We ran transition-state theory on HSE06-D3(BJ)//r2SCAN+rVV10 on the reaction [C4H10O2Si]H* + HfCl4 → [C4H10O2Si]HfCl3* + HCl at a full inhibitor layer of butyltrihydroxysilane (bound by Si(nBu)(OH)3 + H* → SiC4H11O2* + H2O; 2.8 per nm²) on amorphous SiO2 with 4.1 OH per nm² (1.45 nm² cell, gas at 10 Pa) (remark: not checked against measurements; one patch of a glass that a learned potential made; the slab has a lower form; with estimated vibrations) and found that its log10 of the site-normalized net reaction rate in s⁻¹ at 150 °C, with competing channels neglected is 3.7, its log10 of the site-normalized net reaction rate in s⁻¹ at 250 °C, with competing channels neglected is 4.1 and its log10 of the site-normalized net reaction rate in s⁻¹ at 350 °C, with competing channels neglected is 4.1.